- rhombohedral perovskite LaAlO3, Cu_Al defect, net spin 1 μB at charge +1 and 2 μB at charge 0: DD-r²SCAN mass-weighted atomic displacement between the relaxed +1 and 0 charge states 1.53 amu^½ Å, ΔR_max between charge states +1 and 0 0.08 Å
- CCCHCC* dissociation into CCHCC* and C* on the Al/Ru-terminated RuAl(110) surface: RPBE//rev-vdW-DF2 (remark: not checked against measurements) Δ_rE for separately adsorbed species -0.33 eV
- amorphous SiO2 with 4.1 OH per nm², C atom (bonded to 2 H, O and C; one of 4 alike) of intact adsorbed Hf(OEt)4, coverage 0.34 per nm²: HSE06 ΔSCF on r²SCAN+rVV10 geometries (remark: its lab check passed, but had no case like this; one small patch, and a learned potential made the glass; the surface is metastable, as it has a lower form; at best metastable, as a reacted form is lower) C 1s core-level binding energy (CLBE, from the surface's pre-adsorption vacuum level, aligned to one measured peak) 291.89 eV
- β-Si3N4(0001) with NH2 and NH coverages of 6.0 and 6.0 nm⁻², band of the antisymmetric C-H stretch of CH3 bonded to N (one mode per cell) at the reacting site after the step N-Hf(NH2)(NEtMe)2* + NH3 → N-Hf(NH2)2(NEtMe)* + HNEtMe (earlier: Hf(NEtMe)4 binds at N-H and loses NEtMe as HNEtMe, then NH3 replaces the grafted group's NEtMe with NH2, releasing HNEtMe), 1.5 nm² cell: PBEsol (remark: such values missed their lab check in r2SCAN+rVV10; the product may have lower forms) vibrational frequency in the harmonic approximation 3002 cm^-1
- initially unpassivated gold (100) surface with fluorine adsorbed to an areal density of 23.8 atoms/nm², reaction 1/2 F2(g) → F(surface), 1.34 nm² cell: rev-vdW-DF2//r²SCAN+rVV10 (remark: r2SCAN+rVV10 missed its lab check; a rebuilt layer, which a real surface needn't reach) integral reaction energy at this coverage, averaged from zero coverage -1.57 eV, coverage-averaged reaction energy, 17.8 nm⁻² → this coverage -1.40 eV
- In-doped MgZnO2 (Pmc2₁) with 3.12% of the Zn sites replaced by In (6.6×10²⁰ cm⁻³), ordered alloy, periodic array of neutral dopants, at the undoped r2SCAN lattice, no spin-orbit coupling: LAK on r²SCAN geometries (remark: not checked against measurements) n/N_D 1
- amorphous oxide of Ga and Zn in the atomic ratio 1:1, Ga atom (bonded to 4 O at 1.83 to 1.88 Å) (the 3rd highest in coupling of 3 such), defect-free, quenched sample 6: r²SCAN with semicore states (remark: such values missed their lab check; a learned potential made the glass) ⁷¹Ga quadrupole coupling constant (C_Q) -19.2 MHz
- an O vacancy in amorphous In-Ga-Zn oxide (In:Ga:Zn = 4:1:1), mean over sites: DD-PBE0 (remark: a learned potential made the glass; not checked against measurements; some of its traps are shallow in r2SCAN, and may ionise in a larger cell; leaves out sites that trap nothing; at some sites another trap is over 1 eV lower) transition level (+2/0) below E_c -0.10 eV
- magnesium and silicon co-doped GaN, hexagonal BN-like polymorph with planarity enforced, 8.33% and 8.33% of cation sites respectively, clamped to the wurtzite phase's (0001) plane at 0% biaxial strain, one quasi-random Ga40Mg4Si4N48 cell: HSE06 on r²SCAN+rVV10 geometries (remark: not checked against measurements) valence band offset (this phase's VBM minus the wurtzite film's, aligned on the anions) 0.26 eV, CBM relative to the wurtzite film's CBM (anion-aligned) 0.19 eV
- surface-hydroxylated (0001) α-Al2O3 (areal density of bridging OH = 15.3 nm⁻²), C atom (bonded to 3 H and N; one of 6 alike) of intact adsorbed Ga(NMe2)3, coverage 0.73 per nm²: r²SCAN+rVV10 shortest C–H bond length 1.09 Å, length of the longest carbon–hydrogen bond 1.10 Å, bond length d(C-N) 1.46 Å, Δz above the uppermost heavy atom of the adsorbate-free surface 3.0 Å
- an extra Rh atom in amorphous SiOₓ with x = 1.75, mean over cells' lowest sites: r²SCAN+rVV10 on r²SCAN geometries (remark: not checked against measurements; the glass is a bond-switching model; inside a band) double donor level (+2/+1) above E_v -0.79 eV
- CO on Br-precovered Mo(110) (6.2 Br/nm²), 1.12 nm² cell: r²SCAN+rVV10//rev-vdW-DF2 (remark: the same calculation in rev-vdW-DF2 missed its lab check on clean surfaces) ΔE_ads (negative for stable adsorption) -2.01 eV, change in E_ads with respect to the pristine surface (positive = less strongly bound) 0.16 eV
- reaction SiCl* → Cl* + Si* on Si-terminated tetragonal WSi2(112) precovered with 14.5 Si per nm², 1.24 nm² cell: RPBE//rev-vdW-DF2 (remark: the surface itself rearranges; the layer rearranges into a lower form than its reference; the search may have missed a lower arrangement of the layer) reaction barrier measured from the adsorbed reactant 1.07 eV
- amorphous oxide of Ga and Zn in the atomic ratio 5:1, Ga atom (bonded to 4 O; 3.70 Å from the defect) at interstitial H (charge -1; as a hydroxyl; nearest metals Ga at 2.4 Å, Ga at 2.5 Å, Ga at 2.6 Å, Ga at 2.6 Å and Ga at 2.9 Å): r²SCAN (remark: not checked against measurements; a learned potential made the glass; metals trap two of the electrons; includes a lasting rearrangement of the glass; without the cell's charged background, about 0.2 eV higher per unit of positive charge; with the core hole its sign may differ) initial-state ΔBE(Ga 1s) vs. the Ga mean in the defect-free film 0.03 eV, defect-induced initial-state shift in the Ga 1s binding energy of the same atom -0.03 eV
- amorphous InGaZnO4 (cooled at 270 K/ps), O atom (bonded to 1 In, 1 Ga and 2 Zn; 2.60 Å from the defect) at an O vacancy holding one H (charge -1; as H on metal; the missing O was bonded to 1 In, 1 Ga and 2 Zn; nearest metals Ga at 1.7 Å, Zn at 1.9 Å, In at 2.1 Å, Zn at 2.2 Å and Zn at 3.4 Å): LAK on r²SCAN geometries (remark: such values missed their lab check; a learned potential made the glass; metals trap two of the electrons, and in HSE06 such forms are almost never as stable as charge +1) ¹⁷O C_Q 2.09 MHz
- C at the Σ9 (114)[1-10] symmetric tilt grain boundary in fcc Ir, interstitial, 3.19 solute atoms per nm²: r²SCAN (remark: a lower structure may exist) shortest carbon-iridium distance 1.97 Å, Bader partial charge on the C solute -0.55 e, segregation-induced normal expansion of the grain boundary, relative to the undecorated boundary 0.16 Å
- diamond-cubic Ge [Fd-3m], C on Ge's site next to a vacancy of Ge, at the measured lattice, charge -2, spin 1, about Cs symmetry, nucleus: Ge with 4 Ge at 2.44 to 2.48 Å, 3.55 Å from the atom with the most spin: DD-PBE0 on HSE06 geometries (remark: the isotropic part lacks core polarization) ⁷³Ge isotropic HF parameter a -4.71 MHz, ⁷³Ge dipolar hyperfine constant T (A∥ = a_iso + 2T) -1.13 MHz
- amorphous 1:1:4 indium-gallium-zinc oxide, O atom (neighbours Ga at 1.91 Å (which has 4 O), Ga at 1.98 Å (4 O), Zn at 2.03 Å (4 O), In at 2.29 Å (5 O); 3.05 Å from the defect) at an O vacancy (charge +2; the missing O was bonded to 2 In and 2 Zn; nearest metals Zn at 2.2 Å, Zn at 2.2 Å, Ga at 2.7 Å, In at 2.8 Å and In at 2.9 Å), 1 eV broadening, energy scale calibrated to ZnO's measured peak: LAK with a full core hole on r²SCAN geometries (remark: not checked against measurements; a learned potential made the glass) maximum cross-section σ_max of the 1st of 2 O K-edge absorption peaks 1.08 Mb, oxygen K-edge photoabsorption cross section at peak 2 of 2 0.70 Mb
- the reaction Cu(dmap)2* → Cu(CH3N(CH3)CH2CH(CH2)O)(dmap)* + H* on Al-terminated θ-CuAl2(001) precovered with 2.7 C2H5 per nm², 1.83 nm² cell, dmap: 1-dimethylamino-2-propoxide: rev-vdW-DF2 (remark: the surface itself rearranges) C–H distance in the transition state, breaking bond 1.64 Å, imaginary frequency of the transition state (magnitude, rigid slab) 1233 cm^-1, q_ads(TS), net Bader charge -2.98 e, ZPE difference between transition state and initial state -0.22 eV
- amorphous oxide of In and Ga in the atomic ratio 1:5, Ga atom (bonded to 5 O; 3.74 Å from the defect) at interstitial H (charge -1; as a hydroxyl; nearest metals Ga at 2.6 Å, In at 2.7 Å, Ga at 2.8 Å, Ga at 2.9 Å and Ga at 3.2 Å): LAK on r²SCAN geometries (remark: such values missed their lab check; a learned potential made the glass; metals trap two of the electrons, and in HSE06 such forms are almost never as stable as charge +1; includes a lasting rearrangement of the glass) ⁷¹Ga quadrupole coupling constant (C_Q) 15.7 MHz
- Ru2Si [Pnma], freestanding 0.2-nm-thick (010)-oriented thin film, 1 atomic layer: r²SCAN (remark: this method missed its lab check on elements' work functions; magnetic here, unlike the bulk, perhaps spuriously) workfunction ϕ 4.70 eV
- amorphous In-Ga oxide (In:Ga = 1:1), In atom (bonded to 5 O at 2.08 to 2.26 Å) (the higher in coupling of 2 such), defect-free, quenched sample 8: LAK on r²SCAN geometries (remark: such values missed their lab check, which had only other elements; a learned potential made the glass) C_Q (e²qQ/h) of ¹¹⁵In 238 MHz
- WO3 glass, reaction W-O + HF → W-F + H-O of one molecule with one W-O bond, at one 1.76 Å bond picked for a low product, with the attacked W bonded to 5 O, and the leaving O to 2 W at an angle of 126° to the bond: PBE0-D3(BJ) on r²SCAN+rVV10 geometries (remark: a learned potential made the glass; its cells are open ones, with large voids) theoretical Γ-point band gap of the cell before the molecule is introduced 4.34 eV
- zinc-blende AlSb, vacancy on the Sb sublattice, charge +1, no free-carrier scattering, 1e20 defects/cm³: r²SCAN + T-matrix and Boltzmann transport (remark: this method missed its lab check on dopants that give free carriers; the defect's scattering is probably a little low; a lower structure may have been missed; this charge state may not be the stable one) κ_L (300 K, boundary MFP 20 nm) 3.27 W m-1 K-1, κ_L (300 K, boundary MFP 100 nm) 5.24 W m-1 K-1, κ_L (300 K, boundary MFP 1000 nm) 8.05 W m-1 K-1
- bimolecular gas-phase insertion step GeH2 + MoO2Cl2 → MoO2(GeH2Cl)Cl: transition-state theory with Eckart tunneling on ωB97M-V//ωB97X-D3(BJ) (remark: this method missed its lab check on rates; in ωB97M-V at 300 °C it's limited by collisions, so only an upper bound; overstated, as the saddle lies below the reactants; may be far slower at low pressure) log₁₀ reaction probability per collision (100 °C, high-pressure limit) 0.0, log₁₀ reaction probability per collision (200 °C, high-pressure limit) 0.0, log₁₀ reaction probability per collision (300 °C, high-pressure limit) 0.0, log₁₀ reaction probability per collision (400 °C, high-pressure limit) 0.0
- Cl interstitial in amorphous In-Zn-O (In:Zn = 1:2): DD-PBE0 (remark: a learned potential made the glass; not checked against measurements; a lower hop is often missed; one hop doesn't show how mobile it is; the sites that gave a value needn't be typical) spread (standard deviation) across sites of the lowest one-hop diffusion barrier of Cl, charge -1 0.23 eV
- In2O3 in the amorphous phase, O atom (bonded to 3 In; to 4 In without the defect; 2.95 Å from the defect) at interstitial H (charge -1; as a hydroxyl; nearest metals In at 2.6 Å, In at 2.7 Å, In at 2.7 Å, In at 2.8 Å and In at 2.9 Å): r²SCAN (remark: such values missed their lab check; a learned potential made the glass; it may ionize in a larger cell; metals trap two of the electrons, and in HSE06 such forms are almost never as stable as charge +1; includes a lasting rearrangement of the glass) ¹⁷O C_Q 5.10 MHz, electric field gradient asymmetry parameter 0.24
- antipolar orthorhombic (Pbca) Hf0.5Zr0.5O2 with Zn on 3.12% of the cation sites and compensating vacancies on 1.56% of the O sites, clamped to the polar phase's (001) plane at -2% biaxial strain, in its own lowest orientation, one quasi-random Zr16Hf15ZnO63 cell: HSE06 on r²SCAN+rVV10 geometries (remark: not checked against measurements) theoretical band gap (counting any defect levels) 5.32 eV
- InMe3 adsorbed on bare diamond(100), with symmetric dimers (2×1), coverage 0.99 per nm², reacted: split into InCH3 (on C) and 2 × CH3 (on C), 2 In-C bonds opened: r²SCAN+rVV10 (remark: this method missed its lab check) reactive adsorption energy from the gas (negative if exothermic) -6.09 eV
- aqueous conversion of [WF3(OH)2(H2O)]⁻ (octahedral, triplet) to [WOF3(H2O)2]⁻ (octahedral, singlet), balanced by liquid water: r²SCAN-D4/SMD//B3LYP-D4 with no outer waters (remark: not checked against measurements; a species may have a lower form) Gibbs energy change under standard-state conditions at 25 °C 65.8 kJ/mol
- Br-Si(100)(2×1) with one Si-Br bond on each dimer atom, one impact of a neutral 5 eV F atom, incident along the normal, aimed at a point 0.1 Å from the highest Si atom, on a line that passes 0.77 Å from Br 2.1 Å above the top and 0.10 Å from Si at the top, slab at 0 K, depths below the host's highest atom, negative above it: r²SCAN molecular dynamics (remark: one trajectory, not a mean) instantaneous depth of the bombarding particle 1.2 fs into the trajectory -5.41 Å, instantaneous depth of the bombarding particle 9.7 fs into the trajectory -4.78 Å, instantaneous depth of the bombarding particle 18 fs into the trajectory -4.15 Å, instantaneous depth of the bombarding particle 26.5 fs into the trajectory -3.53 Å, instantaneous depth of the bombarding particle 31.2 fs into the trajectory -3.28 Å, instantaneous depth of the bombarding particle 40.4 fs into the trajectory -3.19 Å
- dangling bond on a Ga atom bonded to three N, with F added, near the interface of SiO2 on GaN(1-100), 0.6 Å into the GaN from interface 1: HISS (remark: one site in one model; shallow levels aren't counted; a lower structure may be missing) charge state stable throughout the band gap of GaN 0.00 e